Simulation summary

[HSE06 band edges on the r²SCAN+rVV10 line-up] w-Al0.67Sc0.33N(0001) capacitor (Mo(110) electrodes, shorted, V = 0), 8 cation planes thick, ordered alloy with zigzag chains of the rarer cation, bcc Mo strained to fit the film, abrupt single-domain model, with Ru in place of the metal of the electrode's first plane at its top interface, polarized away from the top interface (remark: this method missed its lab check; an electrode reconstructed): φBn at the interface where P points from the electrode into the film = 1.93 eV, Schottky barrier for electrons ΦBn (P toward the contact) = 1.70 eV, hole barrier height for polarization directed away from the interface = 2.24 eV, hole injection barrier at the electrode to which the polarization points = 2.47 eV
[LDA on r²SCAN+rVV10 geometries] short-circuited TiN(111)/wz-AlN(0001)/TiN(111) heterostructure with each electrode terminated by its Ti plane, 8 cation planes thick, rock-salt TiN strained to fit the film, abrupt single-domain model, with 1 N added for each outermost cation at its top interface, polarized toward the top interface (remark: the same calculation in HSE06 missed its lab check): φBn at the interface where P points from the electrode into the film = 1.98 eV, Schottky barrier for electrons ΦBn (P toward the contact) = 2.84 eV, hole barrier height for polarization directed away from the interface = 2.36 eV, hole injection barrier at the electrode to which the polarization points = 1.51 eV
[PBEsol with a finer k-mesh on r²SCAN+rVV10 geometries] ferroelectric o-phase (Pca21) Hf0.5Zr0.5O2 (001) layer between two grounded Ti-terminated TiN (111) contacts, 8-cation-plane film, ordered alloy, TiN (rock salt) strained in-plane to the film, abrupt interfaces, single domain, P referenced to cubic fluorite, Pt replacing the metal in the electrode's interfacial plane at the top interface, P pointing toward the top interface (remark: the same calculation in HSE06 missed its lab check; an electrode reconstructed): φBn at the interface where P points from the electrode into the film = 0.93 eV, Schottky barrier for electrons ΦBn (P toward the contact) = 2.50 eV, hole barrier height for polarization directed away from the interface = 3.16 eV, hole injection barrier at the electrode to which the polarization points = 1.59 eV
[PBEsol on r²SCAN+rVV10 geometries] ferroelectric o-phase (Pca21) ZrO2 (001) layer between two grounded Ti-terminated TiB2 (0001) contacts, 8 cation layers, mismatch taken up by straining the AlB2-type TiB2, abrupt interfaces, no domain walls, P = 0 taken at cubic fluorite (remark: the same calculation in HSE06 missed its lab check; the film became distorted at an interface): φBn at the interface where P points from the electrode into the film = 0.65 eV, Schottky barrier for electrons ΦBn (P toward the contact) = 0.33 eV, hole barrier height for polarization directed away from the interface = 3.19 eV, hole injection barrier at the electrode to which the polarization points = 3.51 eV
[spin-polarized r²SCAN+rVV10 on geometries relaxed without spin] MFM capacitor at 0 V (ferroelectric: tetragonal P4mm BaTiO3 (001), both electrodes: Cr (001)), 16 cation planes thick, ending in TiO2 below and BaO above, bcc Cr strained to fit the film, abrupt single-domain model, polarized away from the top interface (remark: the same calculation in HSE06 missed its lab check; carriers spilled into the film in r2SCAN+rVV10, so barriers and fields reflect a pinned band edge, not the interface; electrons in the film probably pin an interface's barrier): φBn at the interface where P points from the electrode into the film = -0.43 eV, Schottky barrier for electrons ΦBn (P toward the contact) = 0.02 eV, hole barrier height for polarization directed away from the interface = 2.67 eV, hole injection barrier at the electrode to which the polarization points = 2.22 eV
[PBEsol with a finer k-mesh on r²SCAN+rVV10 geometries] a shorted capacitor of wurtzite Zn0.67Mg0.33O (0001) between C-ended TaC(111) electrodes, 8 cation planes thick, ordered alloy with zigzag chains of the rarer cation, rock-salt TaC strained to fit the film, abrupt single-domain model (remark: the same calculation in HSE06 missed its lab check; a band edge is near the Fermi level in r2SCAN+rVV10, so carriers may spill into the film): φBn at the interface where P points from the electrode into the film = -0.89 eV, Schottky barrier for electrons ΦBn (P toward the contact) = 0.71 eV, hole barrier height for polarization directed away from the interface = 2.48 eV, hole injection barrier at the electrode to which the polarization points = 0.88 eV
[PBEsol with a finer k-mesh on r²SCAN+rVV10 geometries] ferroelectric o-phase (Pca21) ZrO2 (001) layer between two grounded Ta-terminated TaC (111) contacts, 8-cation-layer film, NaCl-type TaC coherently strained to it, single domain, atomically abrupt interfaces, cubic fluorite as the polarization reference (remark: the same calculation in HSE06 missed its lab check): φBn at the interface where P points from the electrode into the film = 0.70 eV, Schottky barrier for electrons ΦBn (P toward the contact) = 1.42 eV
[PBEsol with a finer k-mesh on r²SCAN+rVV10 geometries] w-Al0.67Sc0.33N(0001) capacitor (Pt(111) electrodes, shorted, V = 0), 8 cation planes thick, ordered alloy with zigzag chains of the rarer cation, fcc Pt strained to fit the film, single domain, with 1/3 F added for each outermost cation at its top interface, polarized away from the top interface (remark: the same calculation in HSE06 missed its lab check; an interface reacted): φBn at the interface where P points from the electrode into the film = 1.74 eV, Schottky barrier for electrons ΦBn (P toward the contact) = 1.85 eV, hole barrier height for polarization directed away from the interface = 1.12 eV, hole injection barrier at the electrode to which the polarization points = 1.01 eV
[HSE06 band edges on the r²SCAN+rVV10 line-up] short-circuited capacitor of tetragonal P4mm PbZr0.5Ti0.5O3(001) with Ni-terminated NiAl(001) electrodes, 17 cation planes thick, ending in PbO, ordered alloy, CsCl-type NiAl strained to fit the film, abrupt single-domain model (remark: this method missed its lab check): φBn at the interface where P points from the electrode into the film = 1.77 eV, Schottky barrier for electrons ΦBn (P toward the contact) = 1.04 eV, hole barrier height for polarization directed away from the interface = 1.77 eV, hole injection barrier at the electrode to which the polarization points = 2.49 eV
[LDA on r²SCAN+rVV10 geometries] metal-ferroelectric-metal stack of (111)-oriented Pca2_1 Hf0.5Zr0.5O2 and Pt(111) electrodes at zero bias, 10 cation planes in the ordered alloy film, lattice mismatch taken up by straining the fcc platinum, sharp-interface monodomain model, polarization relative to the cubic fluorite parent (remark: the same calculation in HSE06 missed its lab check; an electrode reconstructed): φBn at the interface where P points from the electrode into the film = 2.08 eV, Schottky barrier for electrons ΦBn (P toward the contact) = 2.05 eV, hole barrier height for polarization directed away from the interface = 1.89 eV, hole injection barrier at the electrode to which the polarization points = 1.92 eV
[r²SCAN+rVV10] shorted capacitor of polar (Pca21) Hf0.5Zr0.5O2 (001) on Ti-ended TiN(111) and under Au(111), 8 cation planes thick, ordered alloy, rock-salt TiN and fcc Au strained to fit the film, abrupt single-domain model, polarization counted from cubic fluorite, polarized toward the top interface (remark: the same calculation in HSE06 missed its lab check; an electrode reconstructed): φBn at the interface where P points from the electrode into the film = 1.29 eV, Schottky barrier for electrons ΦBn (P toward the contact) = 3.46 eV, hole barrier height for polarization directed away from the interface = 3.42 eV, hole injection barrier at the electrode to which the polarization points = 1.24 eV
[PBEsol with a finer k-mesh on r²SCAN+rVV10 geometries] short-circuited WN(0001)/Zn0.67Mg0.33O(0001)/WN(0001) capacitor with a wurtzite film and N-terminated electrodes, 8 cation layers thick, ordered alloy with zigzag minority-cation chains, NiAs-type WN strained to match the film, abrupt interfaces, single domain (remark: the same calculation in HSE06 missed its lab check; an electrode reconstructed; carriers spilled into the film in r2SCAN+rVV10, so barriers and fields reflect a pinned band edge, not the interface): φBn at the interface where P points from the electrode into the film = 1.75 eV, Schottky barrier for electrons ΦBn (P toward the contact) = 1.16 eV, hole barrier height for polarization directed away from the interface = -0.10 eV, hole injection barrier at the electrode to which the polarization points = 0.49 eV
[PBEsol on r²SCAN+rVV10 geometries] short-circuited TiB2(0001)/Zn0.67Mg0.33O(0001)/TiB2(0001) capacitor with a wurtzite film and Ti-terminated electrodes, 8 cation planes thick, ordered alloy with zigzag chains of the rarer cation, AlB2-type TiB2 strained to fit the film, single domain (remark: the same calculation in HSE06 missed its lab check; the electrode is strained by up to 7.3%; an interface reacted; carriers spilled into the film in r2SCAN+rVV10, so barriers and fields reflect a pinned band edge, not the interface): φBn at the interface where P points from the electrode into the film = -1.21 eV, Schottky barrier for electrons ΦBn (P toward the contact) = 0.14 eV, hole barrier height for polarization directed away from the interface = 2.80 eV, hole injection barrier at the electrode to which the polarization points = 1.45 eV
[spin-polarized r²SCAN+rVV10 on geometries relaxed without spin] a shorted capacitor of polar (Pca21) Hf0.5Zr0.5O2 (001) between O-ended RuO2(100) electrodes, 8 cation planes thick, ordered alloy, rutile RuO2 strained to fit the film, abrupt single-domain model, polarization counted from cubic fluorite, with 1/2 N added for each outermost cation at its top interface, polarized away from the top interface (remark: the same calculation in HSE06 missed its lab check; sensitive to spin): φBn at the interface where P points from the electrode into the film = 3.39 eV, Schottky barrier for electrons ΦBn (P toward the contact) = 1.94 eV, hole barrier height for polarization directed away from the interface = 1.20 eV, hole injection barrier at the electrode to which the polarization points = 2.65 eV
[PBEsol on r²SCAN+rVV10 geometries] shorted capacitor of polar (Pca21) Hf0.5Zr0.5O2 (001) on Ti-ended TiN(111) and under RuAl(110), 8 cation planes thick, ordered alloy, rock-salt TiN and CsCl-type RuAl strained to fit the film, abrupt single-domain model, polarization counted from cubic fluorite, polarized toward the top interface (remark: the same calculation in HSE06 missed its lab check): φBn at the interface where P points from the electrode into the film = 0.83 eV, Schottky barrier for electrons ΦBn (P toward the contact) = 1.60 eV, hole barrier height for polarization directed away from the interface = 3.24 eV, hole injection barrier at the electrode to which the polarization points = 2.47 eV
[RPBE on r²SCAN+rVV10 geometries] MFM capacitor at 0 V (ferroelectric: tetragonal P4mm BaTiO3 (001), both electrodes: Fe (001)), 16 cation planes thick, ending in TiO2 below and BaO above, bcc Fe strained to fit the film, abrupt single-domain model, polarized away from the top interface (remark: the same calculation in HSE06 missed its lab check; carriers spilled into the film in r2SCAN+rVV10, so barriers and fields reflect a pinned band edge, not the interface): φBn at the interface where P points from the electrode into the film = -0.14 eV, Schottky barrier for electrons ΦBn (P toward the contact) = -0.14 eV, hole barrier height for polarization directed away from the interface = 2.05 eV, hole injection barrier at the electrode to which the polarization points = 2.05 eV
[PBEsol with a finer k-mesh on r²SCAN+rVV10 geometries] metal-ferroelectric-metal stack of (111)-oriented Pca2_1 Hf0.5Zr0.5O2 and Ir(111) electrodes at zero bias, 6 cation planes thick, ordered alloy, fcc Ir strained to fit the film, abrupt single-domain model, polarization counted from cubic fluorite, with 1/2 O removed and 1/2 N added for each outermost cation at its top interface, polarized away from the top interface (remark: the same calculation in HSE06 missed its lab check): φBn at the interface where P points from the electrode into the film = 1.71 eV, Schottky barrier for electrons ΦBn (P toward the contact) = 1.97 eV, hole barrier height for polarization directed away from the interface = 2.31 eV, hole injection barrier at the electrode to which the polarization points = 2.05 eV
[PBEsol with a finer k-mesh on r²SCAN+rVV10 geometries] a shorted capacitor of tetragonal (P4mm) PbZr0.5Ti0.5O3 (001) between Rh-ended RhAl(001) electrodes, 16 cation planes thick, ending in (Zr,Ti)O2 below and PbO above, ordered alloy, CsCl-type RhAl strained to fit the film, abrupt single-domain model, polarized away from the top interface (remark: the same calculation in HSE06 missed its lab check; the electrode is strained by up to 5.2%; a band edge is near the Fermi level in r2SCAN+rVV10, so carriers may spill into the film): φBn at the interface where P points from the electrode into the film = 1.38 eV, Schottky barrier for electrons ΦBn (P toward the contact) = -0.13 eV, hole barrier height for polarization directed away from the interface = 1.04 eV, hole injection barrier at the electrode to which the polarization points = 2.55 eV
[r²SCAN+rVV10] ferroelectric o-phase (Pca21) Hf0.5Zr0.5O2 (001) layer between two grounded Ta-terminated TaN (111) contacts, 8 cation planes thick, ordered alloy, rock-salt TaN strained to fit the film, abrupt single-domain model, polarization counted from cubic fluorite, with 1/2 O removed and 1/2 F added for each outermost cation at its top interface, polarized away from the top interface (remark: the same calculation in HSE06 missed its lab check): φBn at the interface where P points from the electrode into the film = 1.21 eV, Schottky barrier for electrons ΦBn (P toward the contact) = 1.77 eV, hole barrier height for polarization directed away from the interface = 3.42 eV, hole injection barrier at the electrode to which the polarization points = 2.86 eV
[PBEsol with a finer k-mesh on r²SCAN+rVV10 geometries] MFM capacitor at 0 V (ferroelectric: tetragonal P4mm KNbO3 (001), both electrodes: Ir (001)), 16 cation planes, lower termination NbO2, upper termination KO, face-centered cubic Ir epitaxially strained to the film, no intermixing, single domain, P away from the lower interface (remark: the same calculation in HSE06 missed its lab check; sensitive to the k-mesh; a band edge is near the Fermi level in r2SCAN+rVV10, so carriers may spill into the film): φBn at the interface where P points from the electrode into the film = 0.12 eV, Schottky barrier for electrons ΦBn (P toward the contact) = -0.02 eV, hole barrier height for polarization directed away from the interface = 1.43 eV, hole injection barrier at the electrode to which the polarization points = 1.57 eV
[RPBE on r²SCAN+rVV10 geometries] MFM capacitor at V = 0 (film: Pca21 ZrO2 (001), both electrodes: Mo (110)), 8 cation planes thick, bcc Mo strained to fit the film, abrupt single-domain model, polarization counted from cubic fluorite, with 1 O removed for each outermost cation at its top interface, polarized away from the top interface (remark: the same calculation in HSE06 missed its lab check): φBn at the interface where P points from the electrode into the film = 1.05 eV, Schottky barrier for electrons ΦBn (P toward the contact) = 1.24 eV, hole barrier height for polarization directed away from the interface = 2.91 eV, hole injection barrier at the electrode to which the polarization points = 2.72 eV
[PBEsol with a finer k-mesh on r²SCAN+rVV10 geometries] MFM capacitor at V = 0 (film: Pca21 HfO2 (111), both electrodes: Ru (0001)), 6 cation planes thick, hcp Ru strained to fit the film, abrupt single-domain model, polarization counted from cubic fluorite, with 1 O removed for each outermost cation at its top interface, polarized away from the top interface (remark: the same calculation in HSE06 missed its lab check): φBn at the interface where P points from the electrode into the film = 1.63 eV, Schottky barrier for electrons ΦBn (P toward the contact) = 1.99 eV, hole barrier height for polarization directed away from the interface = 2.75 eV, hole injection barrier at the electrode to which the polarization points = 2.38 eV
[PBEsol on r²SCAN+rVV10 geometries] w-Al0.75Sc0.25N(0001) capacitor (V(110) electrodes, shorted, V = 0), thickness 8 cation planes, ordered alloy, minority cation in zigzag chains, electrode bcc V strained to match the film, single polar domain (remark: the same calculation in HSE06 missed its lab check; the electrode is strained by up to 5.3%; an interface reacted): φBn at the interface where P points from the electrode into the film = 0.93 eV, Schottky barrier for electrons ΦBn (P toward the contact) = 1.44 eV, hole barrier height for polarization directed away from the interface = 2.70 eV, hole injection barrier at the electrode to which the polarization points = 2.19 eV
[PBEsol with a finer k-mesh on r²SCAN+rVV10 geometries] short-circuited capacitor of wurtzite Al0.67Sc0.33N (0001) between a Pt(111) bottom electrode and a W(110) top electrode, 8 cation planes thick, ordered alloy with zigzag chains of the rarer cation, fcc Pt and bcc W strained to fit the film, abrupt single-domain model, polarized toward the top interface (remark: the same calculation in HSE06 missed its lab check; an electrode reconstructed): φBn at the interface where P points from the electrode into the film = 1.50 eV, Schottky barrier for electrons ΦBn (P toward the contact) = 1.14 eV, hole barrier height for polarization directed away from the interface = 1.23 eV, hole injection barrier at the electrode to which the polarization points = 1.59 eV